Relaxed structures from a DFT study of the etch step (*Ge)SiH(OH)2 + HF(g) + H2O(g) → *GeH + H2O(g) + SiHF(OH)2(g) (HF breaking the last Si-Ge back bond, with H2O as the proton's relay) on Ge(111), with one H on each top Ge atom

They can include metastable forms, forms that only their symmetry keeps from distorting, and reference structures, such as a clean host or a free molecule. Many lattices were held, and may come from another functional. Learned potentials proposed many of the starting structures, and made any amorphous part.

A slab (1 F, 54 Ge, 23 H, 3 O and 1 Si atoms), relaxed in r2SCAN+rVV10 with the first 27 atoms held:
82
Lattice="11.9997 0 0 -5.9999 10.3921 0 0 0 27.5" pbc="T T F"
H 0 0 6
H 4 0 6
H 8 0 6
H -2 3.464 6
H 2 3.464 6
H 6 3.464 6
H -4 6.928 6
H 0 6.928 6
H 4 6.928 6
Ge 0 0 7.541
Ge 4 0 7.541
Ge 8 0 7.541
Ge -2 3.464 7.541
Ge 2 3.464 7.541
Ge 6 3.464 7.541
Ge -4 6.928 7.541
Ge 0 6.928 7.541
Ge 4 6.928 7.541
Ge 0 2.309 8.358
Ge 4 2.309 8.358
Ge 8 2.309 8.358
Ge -2 5.773 8.358
Ge 2 5.773 8.358
Ge 6 5.773 8.358
Ge -4 9.237 8.358
Ge 0 9.237 8.358
Ge 4 9.237 8.358
Ge 0 2.311 10.796
Ge 3.996 2.31 10.796
Ge 7.998 2.311 10.793
Ge -2 5.772 10.794
Ge 2.001 5.773 10.801
Ge 5.994 5.768 10.795
Ge -4.003 9.239 10.789
Ge 0.006 9.237 10.796
Ge 3.996 9.235 10.797
Ge 1.999 1.152 11.616
Ge 5.999 1.155 11.608
Ge 9.999 1.155 11.608
Ge 0.001 4.618 11.62
Ge 3.998 4.615 11.629
Ge 7.999 4.619 11.61
Ge -2 8.085 11.592
Ge 2.003 8.079 11.635
Ge 6.001 8.079 11.6
Ge -2.002 8.085 14.023
Ge 5.99 8.061 14.037
Ge 1.997 1.16 14.063
Ge 5.997 1.16 14.051
Ge 9.999 1.158 14.052
Ge 0.001 4.613 14.066
Ge 3.999 4.618 14.075
Ge 8 4.614 14.053
Ge 2.016 8.069 14.088
Ge 7.997 0.001 14.836
Ge -3.99 6.927 14.822
Ge -0.014 6.93 14.824
Ge -1.999 10.386 14.829
Ge 5.996 10.373 14.822
Ge -2 3.464 14.852
Ge 2 3.464 14.867
Ge 6.003 3.464 14.855
Ge 4.012 6.913 14.906
H 7.993 0.03 16.393
H 1.996 3.447 16.414
H 6.017 3.454 16.405
H 9.997 3.456 16.402
H -3.951 6.928 16.37
H -0.078 6.95 16.369
H -1.982 10.363 16.382
H 5.977 10.365 16.382
Si 4.348 6.986 17.276
H 5.805 7.01 17.536
H 4.037 9.228 17.56
O 3.664 8.391 17.859
H 2.769 5.565 18.105
O 3.733 5.737 18.087
H 0.478 8.539 18.056
F 1.091 5.637 18.243
H 1.006 6.602 18.433
H 1.979 8.341 18.399
O 1.07 8.071 18.655

A slab (1 F, 54 Ge, 23 H, 3 O and 1 Si atoms), relaxed in r2SCAN+rVV10 with the first 27 atoms held:
82
Lattice="11.9997 0 0 -5.9999 10.3921 0 0 0 27.5" pbc="T T F"
H 0 0 6
H 4 0 6
H 8 0 6
H -2 3.464 6
H 2 3.464 6
H 6 3.464 6
H -4 6.928 6
H 0 6.928 6
H 4 6.928 6
Ge 0 0 7.541
Ge 4 0 7.541
Ge 8 0 7.541
Ge -2 3.464 7.541
Ge 2 3.464 7.541
Ge 6 3.464 7.541
Ge -4 6.928 7.541
Ge 0 6.928 7.541
Ge 4 6.928 7.541
Ge 0 2.309 8.358
Ge 4 2.309 8.358
Ge 8 2.309 8.358
Ge -2 5.773 8.358
Ge 2 5.773 8.358
Ge 6 5.773 8.358
Ge -4 9.237 8.358
Ge 0 9.237 8.358
Ge 4 9.237 8.358
Ge 0.004 2.311 10.793
Ge 4.002 2.326 10.796
Ge 8 2.314 10.793
Ge -1.999 5.772 10.795
Ge 2.015 5.767 10.793
Ge 5.99 5.778 10.799
Ge -4.011 9.231 10.801
Ge 0.006 9.234 10.795
Ge 4.011 9.232 10.793
Ge 2.01 1.154 11.6
Ge 5.998 1.154 11.599
Ge 10.002 1.154 11.603
Ge 0.007 4.62 11.607
Ge 7.998 4.622 11.613
Ge -1.998 8.084 11.606
Ge 2.012 8.077 11.599
Ge 4.006 4.625 11.656
Ge 5.996 8.076 11.653
Ge 2.013 1.166 14.04
Ge 5.994 1.172 14.041
Ge 2.157 7.994 14.042
Ge 10.021 1.165 14.051
Ge 0.018 4.581 14.055
Ge 7.992 4.619 14.057
Ge 4.005 4.744 14.106
Ge 5.881 8.003 14.106
Ge -2.02 8.078 14.051
Ge 0.04 6.934 14.712
Ge 2.005 10.351 14.723
Ge -2.004 3.471 14.845
Ge 2.048 3.474 14.84
Ge 5.976 3.481 14.834
Ge 7.968 6.934 14.832
Ge -5.977 10.355 14.779
Ge -1.992 10.388 14.826
Ge 3.999 6.913 15.322
H 0.041 6.896 16.32
H 2.017 10.387 16.321
H 0.057 0.057 16.351
H 1.992 3.448 16.393
H 6.027 3.442 16.387
H -1.991 3.457 16.398
H -3.977 6.91 16.387
H -1.987 10.385 16.381
H 0.93 7.741 16.99
H 1.788 9.155 17.031
H 4.836 9.863 17.339
O 1.476 8.364 17.592
H 2.279 7.882 17.937
O 4.27 9.456 18.018
H 5.886 7.383 18.213
Si 4.814 8.159 18.828
F 3.455 7.271 18.916
O 5.264 8.494 20.346
H 4.802 9.184 20.83

A slab (1 F, 54 Ge, 23 H, 3 O and 1 Si atoms), relaxed in r2SCAN+rVV10 with the first 27 atoms held:
82
Lattice="11.9997 0 0 -5.9999 10.3921 0 0 0 27.5" pbc="T T F"
H 0 0 6
H 4 0 6
H 8 0 6
H -2 3.464 6
H 2 3.464 6
H 6 3.464 6
H -4 6.928 6
H 0 6.928 6
H 4 6.928 6
Ge 0 0 7.541
Ge 4 0 7.541
Ge 8 0 7.541
Ge -2 3.464 7.541
Ge 2 3.464 7.541
Ge 6 3.464 7.541
Ge -4 6.928 7.541
Ge 0 6.928 7.541
Ge 4 6.928 7.541
Ge 0 2.309 8.358
Ge 4 2.309 8.358
Ge 8 2.309 8.358
Ge -2 5.773 8.358
Ge 2 5.773 8.358
Ge 6 5.773 8.358
Ge -4 9.237 8.358
Ge 0 9.237 8.358
Ge 4 9.237 8.358
Ge 0 2.309 10.793
Ge 3.999 2.328 10.796
Ge 7.999 2.313 10.793
Ge -2.002 5.769 10.794
Ge 2.011 5.767 10.794
Ge 5.99 5.78 10.8
Ge -4.016 9.232 10.8
Ge 0.005 9.232 10.794
Ge 4.01 9.23 10.794
Ge 2.008 1.154 11.597
Ge 5.996 1.154 11.592
Ge 9.999 1.151 11.603
Ge 0.005 4.618 11.608
Ge 7.995 4.621 11.613
Ge -2.002 8.083 11.596
Ge 2.009 8.076 11.601
Ge 4.005 4.627 11.656
Ge 5.995 8.076 11.66
Ge 2.014 1.164 14.037
Ge 5.99 1.17 14.033
Ge 2.158 7.99 14.042
Ge -2.019 8.077 14.04
Ge 10.018 1.161 14.052
Ge 0.018 4.579 14.057
Ge 7.994 4.618 14.057
Ge 4.007 4.742 14.108
Ge 5.884 8.002 14.118
Ge 0.042 6.935 14.709
Ge 1.999 10.347 14.716
Ge 2.05 3.47 14.837
Ge 5.979 3.477 14.833
Ge 9.996 3.467 14.847
Ge 7.974 6.933 14.834
Ge -5.976 10.357 14.782
Ge -1.992 10.384 14.821
Ge 3.997 6.909 15.328
H 0.039 6.904 16.316
H 2.002 10.389 16.314
H 0.064 0.073 16.352
H 1.995 3.442 16.39
H 6.031 3.43 16.386
H -1.99 3.451 16.4
H -3.961 6.91 16.389
H -1.984 10.382 16.377
H 0.914 7.761 16.998
H 1.763 9.18 17.037
H 4.79 9.939 17.303
O 1.445 8.393 17.602
H 2.244 7.924 17.97
O 4.22 9.509 17.963
H 5.847 7.441 18.169
Si 4.799 8.241 18.795
F 3.441 7.362 18.956
O 5.309 8.617 20.284
H 4.841 9.288 20.786

A slab (1 F, 54 Ge, 23 H, 3 O and 1 Si atoms), relaxed in r2SCAN+rVV10 with the first 27 atoms held:
82
Lattice="11.9997 0 0 -5.9999 10.3921 0 0 0 27.5" pbc="T T F"
H 0 0 6
H 4 0 6
H 8 0 6
H -2 3.464 6
H 2 3.464 6
H 6 3.464 6
H -4 6.928 6
H 0 6.928 6
H 4 6.928 6
Ge 0 0 7.541
Ge 4 0 7.541
Ge 8 0 7.541
Ge -2 3.464 7.541
Ge 2 3.464 7.541
Ge 6 3.464 7.541
Ge -4 6.928 7.541
Ge 0 6.928 7.541
Ge 4 6.928 7.541
Ge 0 2.309 8.358
Ge 4 2.309 8.358
Ge 8 2.309 8.358
Ge -2 5.773 8.358
Ge 2 5.773 8.358
Ge 6 5.773 8.358
Ge -4 9.237 8.358
Ge 0 9.237 8.358
Ge 4 9.237 8.358
Ge 0 2.308 10.795
Ge 4 2.304 10.792
Ge 8.001 2.309 10.795
Ge -2.001 5.772 10.794
Ge 2.002 5.769 10.794
Ge 6 5.775 10.797
Ge -4.005 9.235 10.797
Ge 0.001 9.238 10.791
Ge 4.008 9.235 10.797
Ge 2.001 1.152 11.613
Ge 6.002 1.153 11.611
Ge 10.002 1.152 11.612
Ge 0.001 4.617 11.612
Ge 4.003 4.61 11.606
Ge 8.001 4.617 11.614
Ge -1.999 8.083 11.604
Ge 2.003 8.082 11.601
Ge 6.003 8.078 11.638
Ge 4.003 4.606 14.045
Ge -2.002 8.086 14.045
Ge 2.006 8.085 14.04
Ge 1.998 1.149 14.056
Ge 6.003 1.156 14.054
Ge 10.009 1.153 14.056
Ge 0.002 4.61 14.057
Ge 8.002 4.617 14.059
Ge 6.002 8.08 14.09
Ge 4.005 0 14.839
Ge 8.006 0.001 14.837
Ge -1.998 3.46 14.85
Ge 2.005 3.458 14.844
Ge 0.003 6.928 14.818
Ge 3.992 6.909 14.822
Ge 0.003 0 14.863
Ge 6.004 3.463 14.851
Ge -3.986 6.923 14.853
H 0.007 0.017 16.409
H -1.99 3.46 16.4
H 2.011 3.465 16.394
H 6.003 3.462 16.401
H -3.937 6.925 16.4
H 0.01 6.942 16.377
H 3.931 6.866 16.359
H -1.988 10.381 16.389
H 2.007 10.385 16.389
H 1.591 8.095 17.451
H 6.086 6.279 17.846
O 2.18 8.194 18.208
H 3.952 8.621 18.15
O 4.909 8.547 18.342
H 2.268 7.306 18.579
Si 5.404 7.096 18.855
F 4.093 6.275 19.293
O 6.438 7.23 20.095
H 6.289 7.93 20.734

A slab (1 F, 54 Ge, 23 H, 3 O and 1 Si atoms), relaxed in r2SCAN+rVV10 with the first 27 atoms held:
82
Lattice="11.9997 0 0 -5.9999 10.3921 0 0 0 27.5" pbc="T T F"
H 0 0 6
H 4 0 6
H 8 0 6
H -2 3.464 6
H 2 3.464 6
H 6 3.464 6
H -4 6.928 6
H 0 6.928 6
H 4 6.928 6
Ge 0 0 7.541
Ge 4 0 7.541
Ge 8 0 7.541
Ge -2 3.464 7.541
Ge 2 3.464 7.541
Ge 6 3.464 7.541
Ge -4 6.928 7.541
Ge 0 6.928 7.541
Ge 4 6.928 7.541
Ge 0 2.309 8.358
Ge 4 2.309 8.358
Ge 8 2.309 8.358
Ge -2 5.773 8.358
Ge 2 5.773 8.358
Ge 6 5.773 8.358
Ge -4 9.237 8.358
Ge 0 9.237 8.358
Ge 4 9.237 8.358
Ge 0.001 2.313 10.795
Ge 4 2.312 10.794
Ge 8.001 2.307 10.793
Ge -1.996 5.772 10.796
Ge 2.001 5.778 10.798
Ge 5.998 5.772 10.793
Ge -3.997 9.234 10.791
Ge 0.001 9.234 10.796
Ge 3.998 9.24 10.794
Ge 2.002 1.151 11.6
Ge 6.001 1.152 11.605
Ge 10.003 1.156 11.616
Ge 0.005 4.62 11.622
Ge 4 4.62 11.619
Ge 8.001 4.617 11.605
Ge -1.998 8.08 11.622
Ge 2.002 8.085 11.622
Ge 6 8.083 11.599
Ge 6.006 1.144 14.046
Ge 1.999 1.152 14.038
Ge 8.01 4.613 14.047
Ge 5.981 8.078 14.037
Ge 10 1.152 14.061
Ge 0.002 4.62 14.066
Ge 3.997 4.631 14.067
Ge -1.99 8.077 14.07
Ge 2.007 8.077 14.066
Ge 3.998 0.003 14.832
Ge 2.003 3.455 14.837
Ge 6.006 3.456 14.818
Ge 7.989 6.927 14.821
Ge -5.993 10.387 14.834
Ge -1.995 3.46 14.852
Ge 0.009 6.924 14.866
Ge 3.999 6.93 14.893
Ge 2.004 10.387 14.852
H 0.031 0.002 16.383
H 4.002 0.022 16.385
H 7.997 0.004 16.402
H 2.002 3.428 16.385
H 6.047 3.429 16.374
H 9.995 3.463 16.401
H 0.004 6.921 16.413
H 7.965 6.909 16.382
Si 4.122 7.082 17.275
H 6.14 6.059 17.529
H 4.595 8.44 17.632
O 5.224 5.947 17.809
H 4.344 2.859 17.883
O 2.716 6.834 18.015
H 2.339 5.951 18.208
H 4.702 4.31 18.3
O 4.197 3.514 18.574
H 2.789 3.968 18.674
F 1.905 4.403 18.692

A slab (1 F, 54 Ge, 23 H, 3 O and 1 Si atoms), relaxed in r2SCAN+rVV10 with the first 27 atoms held:
82
Lattice="11.9997 0 0 -5.9999 10.3921 0 0 0 27.5" pbc="T T F"
H 0 0 6
H 4 0 6
H 8 0 6
H -2 3.464 6
H 2 3.464 6
H 6 3.464 6
H -4 6.928 6
H 0 6.928 6
H 4 6.928 6
Ge 0 0 7.541
Ge 4 0 7.541
Ge 8 0 7.541
Ge -2 3.464 7.541
Ge 2 3.464 7.541
Ge 6 3.464 7.541
Ge -4 6.928 7.541
Ge 0 6.928 7.541
Ge 4 6.928 7.541
Ge 0 2.309 8.358
Ge 4 2.309 8.358
Ge 8 2.309 8.358
Ge -2 5.773 8.358
Ge 2 5.773 8.358
Ge 6 5.773 8.358
Ge -4 9.237 8.358
Ge 0 9.237 8.358
Ge 4 9.237 8.358
Ge 0 2.316 10.799
Ge 4 2.31 10.792
Ge 8.001 2.308 10.794
Ge -1.994 5.766 10.8
Ge 1.996 5.767 10.796
Ge 6.003 5.775 10.795
Ge -4.003 9.232 10.791
Ge -0.004 9.234 10.792
Ge 4.005 9.237 10.793
Ge 2 1.149 11.599
Ge 6.001 1.151 11.605
Ge 10.003 1.153 11.613
Ge 4.004 4.619 11.607
Ge 8.002 4.616 11.615
Ge -2.003 8.077 11.607
Ge 2.002 8.079 11.595
Ge 6.001 8.081 11.622
Ge 0.003 4.618 11.65
Ge 1.997 1.144 14.036
Ge 5.995 1.155 14.048
Ge 4.002 4.62 14.046
Ge -2.004 8.078 14.049
Ge 2.011 8.068 14.032
Ge 10.009 1.16 14.058
Ge 0.001 4.621 14.108
Ge 8.003 4.616 14.06
Ge 5.988 8.073 14.068
Ge 2.016 3.444 14.829
Ge 6 3.463 14.843
Ge 0.005 6.947 14.848
Ge 7.998 6.925 14.85
Ge -5.997 10.386 14.848
Ge -2.002 10.387 14.829
Ge 2.003 10.384 14.807
Ge 9.997 3.462 14.867
Ge 3.995 6.914 14.881
H 0.018 0.01 16.398
H 3.998 0.001 16.381
H 2.073 3.381 16.375
H 9.977 3.44 16.414
H 5.992 3.457 16.395
H -3.986 6.925 16.399
H 0.019 7.021 16.394
H 1.985 10.384 16.369
Si 3.945 6.961 17.267
H 3.05 9.051 17.284
H 1.937 5.858 17.581
F 0.295 4.878 17.78
O 2.872 5.855 17.848
O 3.665 8.491 17.772
H 5.232 6.555 17.865
H 0.815 4.278 18.345
H 2.215 2.756 18.774
H 2.632 4.242 18.862
O 1.949 3.605 19.143

A slab (1 F, 54 Ge, 23 H, 3 O and 1 Si atoms), relaxed in r2SCAN+rVV10 with the first 27 atoms held:
82
Lattice="11.9997 0 0 -5.9999 10.3921 0 0 0 27.5" pbc="T T F"
H 0 0 6
H 4 0 6
H 8 0 6
H -2 3.464 6
H 2 3.464 6
H 6 3.464 6
H -4 6.928 6
H 0 6.928 6
H 4 6.928 6
Ge 0 0 7.541
Ge 4 0 7.541
Ge 8 0 7.541
Ge -2 3.464 7.541
Ge 2 3.464 7.541
Ge 6 3.464 7.541
Ge -4 6.928 7.541
Ge 0 6.928 7.541
Ge 4 6.928 7.541
Ge 0 2.309 8.358
Ge 4 2.309 8.358
Ge 8 2.309 8.358
Ge -2 5.773 8.358
Ge 2 5.773 8.358
Ge 6 5.773 8.358
Ge -4 9.237 8.358
Ge 0 9.237 8.358
Ge 4 9.237 8.358
Ge -0.001 2.305 10.796
Ge 4.001 2.307 10.794
Ge 7.998 2.306 10.795
Ge -2.002 5.77 10.795
Ge 2 5.776 10.796
Ge 5.999 5.78 10.795
Ge -4.004 9.23 10.794
Ge 0 9.234 10.794
Ge 4.002 9.233 10.798
Ge 2.002 1.146 11.605
Ge 6 1.15 11.613
Ge 9.999 1.151 11.614
Ge 0.003 4.615 11.612
Ge 4.003 4.617 11.603
Ge 7.996 4.616 11.607
Ge -2.001 8.079 11.608
Ge 2 8.083 11.618
Ge 6.001 8.082 11.638
Ge 2.001 1.131 14.047
Ge 4.018 4.639 14.043
Ge -2.004 8.076 14.048
Ge 9.996 1.14 14.059
Ge 6.003 1.151 14.056
Ge 0.006 4.627 14.059
Ge 7.99 4.627 14.05
Ge 2.016 8.082 14.06
Ge 5.988 8.072 14.088
Ge 2.024 3.452 14.791
Ge 6.001 3.46 14.844
Ge 9.996 3.462 14.809
Ge 0.006 6.941 14.838
Ge -1.993 10.382 14.842
Ge -3.998 6.927 14.858
Ge 3.995 6.923 14.902
Ge 1.996 10.388 14.861
Ge 6 10.388 14.858
H 0.011 0.028 16.406
H 7.998 0.009 16.406
H 2.07 3.424 16.356
H 6.004 3.469 16.395
H 9.974 3.463 16.374
H -3.97 6.905 16.404
H -0.01 6.935 16.387
H -1.995 10.377 16.392
Si 3.909 6.923 17.286
H 0.817 3.988 17.453
H -0.7 4.225 17.525
O 5.357 7.567 17.713
H 3.746 5.534 17.809
O 2.689 7.853 17.823
O 0.116 4.318 18.038
H 1.92 7.418 18.242
H 0.416 5.691 18.606
H 5.451 7.858 18.625
F 0.641 6.564 18.973

A slab (1 F, 54 Ge, 23 H, 3 O and 1 Si atoms), relaxed in r2SCAN+rVV10 with the first 27 atoms held:
82
Lattice="11.9997 0 0 -5.9999 10.3921 0 0 0 27.5" pbc="T T F"
H 0 0 6
H 4 0 6
H 8 0 6
H -2 3.464 6
H 2 3.464 6
H 6 3.464 6
H -4 6.928 6
H 0 6.928 6
H 4 6.928 6
Ge 0 0 7.541
Ge 4 0 7.541
Ge 8 0 7.541
Ge -2 3.464 7.541
Ge 2 3.464 7.541
Ge 6 3.464 7.541
Ge -4 6.928 7.541
Ge 0 6.928 7.541
Ge 4 6.928 7.541
Ge 0 2.309 8.358
Ge 4 2.309 8.358
Ge 8 2.309 8.358
Ge -2 5.773 8.358
Ge 2 5.773 8.358
Ge 6 5.773 8.358
Ge -4 9.237 8.358
Ge 0 9.237 8.358
Ge 4 9.237 8.358
Ge 0.006 2.313 10.797
Ge 3.999 2.307 10.792
Ge 8.004 2.308 10.793
Ge -1.992 5.769 10.796
Ge 2.004 5.772 10.797
Ge 6.003 5.768 10.795
Ge -3.996 9.236 10.79
Ge 0.006 9.235 10.792
Ge 4.003 9.237 10.794
Ge 2.003 1.15 11.613
Ge 6.002 1.153 11.602
Ge 10.007 1.155 11.611
Ge 0.009 4.619 11.631
Ge 4.003 4.612 11.614
Ge 8.007 4.616 11.612
Ge -1.994 8.08 11.603
Ge 2.005 8.081 11.615
Ge 6.007 8.08 11.6
Ge 6.004 1.153 14.042
Ge -1.985 8.078 14.041
Ge 6.01 8.072 14.039
Ge 2.009 1.158 14.057
Ge 10.005 1.158 14.055
Ge 0.012 4.618 14.078
Ge 4.005 4.614 14.055
Ge 8.009 4.613 14.056
Ge 2.021 8.069 14.059
Ge 6.009 3.458 14.839
Ge -3.985 6.926 14.832
Ge -5.993 10.381 14.826
Ge -1.989 10.384 14.831
Ge 2.004 10.388 14.825
Ge -1.991 3.464 14.856
Ge 2.011 3.46 14.863
Ge 0.01 6.931 14.852
Ge 4.028 6.917 14.854
H 7.99 0.038 16.377
H 2.021 3.42 16.407
H -1.989 3.467 16.406
H 6.014 3.452 16.389
H -3.985 6.933 16.383
H -0.021 6.955 16.402
H -1.968 10.374 16.385
H 6 10.362 16.385
Si 3.907 6.894 17.222
O 2.595 6.005 17.53
O 3.633 8.436 17.798
H 4.372 9.053 17.797
H 5.148 6.388 17.864
H 0.511 9.087 17.943
H 2.051 6.102 18.341
H 2 8.913 18.33
O 1.089 8.922 18.696
H 0.928 7.541 19.237
F 0.962 6.596 19.509

A slab (1 F, 54 Ge, 23 H, 3 O and 1 Si atoms), relaxed in r2SCAN+rVV10 with the first 27 atoms held:
82
Lattice="11.9997 0 0 -5.9999 10.3921 0 0 0 27.5" pbc="T T F"
H 0 0 6
H 4 0 6
H 8 0 6
H -2 3.464 6
H 2 3.464 6
H 6 3.464 6
H -4 6.928 6
H 0 6.928 6
H 4 6.928 6
Ge 0 0 7.541
Ge 4 0 7.541
Ge 8 0 7.541
Ge -2 3.464 7.541
Ge 2 3.464 7.541
Ge 6 3.464 7.541
Ge -4 6.928 7.541
Ge 0 6.928 7.541
Ge 4 6.928 7.541
Ge 0 2.309 8.358
Ge 4 2.309 8.358
Ge 8 2.309 8.358
Ge -2 5.773 8.358
Ge 2 5.773 8.358
Ge 6 5.773 8.358
Ge -4 9.237 8.358
Ge 0 9.237 8.358
Ge 4 9.237 8.358
Ge 0.001 2.309 10.795
Ge 4.001 2.311 10.796
Ge 8 2.305 10.795
Ge -1.999 5.772 10.791
Ge 2.001 5.774 10.797
Ge 5.997 5.77 10.794
Ge -3.998 9.241 10.793
Ge 0.004 9.235 10.795
Ge 3.997 9.238 10.795
Ge 2.003 1.155 11.614
Ge 6 1.151 11.614
Ge 10.003 1.153 11.617
Ge 0.001 4.619 11.608
Ge 3.999 4.617 11.624
Ge 8.002 4.616 11.603
Ge -1.998 8.081 11.606
Ge 2.004 8.08 11.624
Ge 6.001 8.082 11.6
Ge 0.002 4.615 14.047
Ge 8.003 4.607 14.042
Ge 5.989 8.08 14.04
Ge 6.003 1.15 14.058
Ge 2.004 1.155 14.056
Ge 9.999 1.151 14.062
Ge 3.998 4.619 14.072
Ge -1.979 8.093 14.051
Ge 2.013 8.074 14.07
Ge -1.994 3.463 14.841
Ge 6.007 3.46 14.837
Ge -3.988 6.929 14.794
Ge 0.008 6.919 14.85
Ge -5.994 10.386 14.837
Ge 4.002 0.003 14.854
Ge 1.993 3.46 14.85
Ge 4.009 6.92 14.889
Ge 2.003 10.387 14.853
H 8.004 -0.001 16.402
H 1.942 3.446 16.393
H -1.998 3.469 16.391
H 6.06 3.458 16.382
H -3.971 6.934 16.36
H 0.001 6.915 16.399
H -1.993 10.384 16.402
H 6.011 10.369 16.39
H 6.384 6.796 17.194
Si 4.092 6.924 17.276
O 5.641 6.515 17.748
H 3.741 8.26 17.81
H 3.231 4.916 17.898
F 3.878 3.29 18.046
O 3.079 5.877 17.983
H 4.725 3.546 18.479
H 5.947 5.057 18.642
O 5.962 4.155 19.039
H 5.926 4.281 19.992

A slab (54 Ge, 20 H, 2 O and 1 Si atoms), relaxed in r2SCAN+rVV10 with the first 27 atoms held:
77
Lattice="11.9997 0 0 -5.9999 10.3921 0 0 0 27.5" pbc="T T F"
H 0 0 6
H 4 0 6
H 8 0 6
H -2 3.464 6
H 2 3.464 6
H 6 3.464 6
H -4 6.928 6
H 0 6.928 6
H 4 6.928 6
Ge 0 0 7.541
Ge 4 0 7.541
Ge 8 0 7.541
Ge -2 3.464 7.541
Ge 2 3.464 7.541
Ge 6 3.464 7.541
Ge -4 6.928 7.541
Ge 0 6.928 7.541
Ge 4 6.928 7.541
Ge 0 2.309 8.358
Ge 4 2.309 8.358
Ge 8 2.309 8.358
Ge -2 5.773 8.358
Ge 2 5.773 8.358
Ge 6 5.773 8.358
Ge -4 9.237 8.358
Ge 0 9.237 8.358
Ge 4 9.237 8.358
Ge -0.001 2.31 10.795
Ge 4.001 2.308 10.794
Ge 7.999 2.308 10.795
Ge -2 5.769 10.797
Ge 2.001 5.774 10.796
Ge 6 5.772 10.794
Ge -4.001 9.236 10.793
Ge 0 9.235 10.794
Ge 3.995 9.238 10.794
Ge 2.001 1.152 11.607
Ge 6 1.151 11.613
Ge 10 1.154 11.615
Ge 0.004 4.618 11.619
Ge 4.002 4.616 11.612
Ge 8 4.615 11.616
Ge -2 8.08 11.61
Ge 1.998 8.081 11.616
Ge 5.998 8.082 11.604
Ge 2.001 1.148 14.05
Ge 5.984 8.079 14.045
Ge 6.001 1.152 14.056
Ge 9.997 1.154 14.06
Ge -0.001 4.621 14.064
Ge 4.01 4.635 14.054
Ge 7.998 4.608 14.061
Ge -1.989 8.082 14.053
Ge 2.01 8.075 14.059
Ge 2.01 3.462 14.822
Ge -4 6.929 14.811
Ge -1.998 10.389 14.844
Ge 2 10.386 14.846
Ge 6.001 10.387 14.837
Ge -1.997 3.461 14.852
Ge 5.996 3.458 14.852
Ge 0.007 6.928 14.855
Ge 4.002 6.932 14.894
H 7.999 0 16.395
H 2.014 3.432 16.38
H -1.997 3.459 16.402
H 6 3.454 16.401
H -3.991 6.935 16.373
H 0.001 6.931 16.403
H -5.99 10.379 16.389
H -1.997 10.386 16.394
H 6.297 6.557 17.308
Si 4.045 6.863 17.284
H 2.837 4.978 17.557
O 5.498 6.282 17.772
O 2.863 5.893 17.855
H 3.747 8.194 17.859
